* a-InGaZnO<sub>4</sub> model prepared by cooling at 270 K/ps, Ga atom (bonded to 4 O; 2.76 Å from the defect) at interstitial H (charge -1; as H on metal; nearest metals Zn at 1.6 Å, Zn at 2.0 Å, In at 2.7 Å, Ga at 2.8 Å and Zn at 3.1 Å): r²SCAN (remark: such values missed their lab check; a learned potential made the glass; usually not the lowest form at this charge; includes a lasting rearrangement of the glass) C_Q(⁷¹Ga) -16.3 MHz, EFG tensor asymmetry 0.84